Simulation summary

Compound	Case	Theory	Mean Co–N_ring bond distance [angstrom]	Mean cobalt–oxygen distance for coordinated OH⁻ [angstrom]	Mean Co–O(H2O) bond length [angstrom]	H-bond count with outer waters (solute as donor)	Number of H-bonds accepted from outer-shell waters
aqueous [Co(CH2N5)(OH)(H2O)3] complex	trigonal bipyramidal, quartet, ligand bound by 1 ring N; ligand, in any protonation state: 5-aminotetrazolate	B3LYP-D4/C-PCM with 12 explicit outer waters	2.061	1.969	2.168	6	6